DFT results

At the HSE level, GeSiB2As4O13 in P1 shows an E_form of -1.8 eV atom⁻¹.
According to r²SCAN, B2 VMn has an E_form of -0.2 eV atom⁻¹.
At the r²SCAN+rVV10 level, Ca2(O2)F2 in P-3m1 shows an E_form of -3.2 eV atom⁻¹.
According to r²SCAN+rVV10, Pb3GeTe3S in R3m has an E_form of -0.4 eV atom⁻¹.
At the r²SCAN level, Zn2Ga3N4 in Amm2 shows an E_form of -0.3 eV atom⁻¹.
At the r²SCAN level, RbTe2O6 in C2/m shows an E_form of -1.3 eV atom⁻¹.
At the GGA-PBEsol level, KNa8V3O3S9 in Cc shows an E_form of -1.4 eV atom⁻¹.
At the r²SCAN level, La5NdAl6O18 in P321 shows an E_form of -3.6 eV atom⁻¹.
At the r²SCAN+rVV10 level, Ba16NiZn2Si29 in Pmm2 shows an E_form of -0.5 eV atom⁻¹.
According to HSE, Th10Sn3O26 in P2/c has an E_form of -3.5 eV atom⁻¹.
At the HSE level, SrCdSnGeO6 in R3 shows an E_form of -1.8 eV atom⁻¹.
According to HSE, Hg5CdS6 in P31m has an E_form of -0.3 eV atom⁻¹.
According to r²SCAN+rVV10, Pt2ThSe4 in I4_1/a has an E_form of -1.0 eV atom⁻¹.
According to r²SCAN, BaSrTe2 in R-3m has an E_form of -2.1 eV atom⁻¹.
At the r²SCAN+rVV10 level, chalcopyrite MgSnSb2 shows an E_form of -0.2 eV atom⁻¹.
At the r²SCAN level, Be12SiB6 in Cm shows an E_form of 0.0 eV atom⁻¹.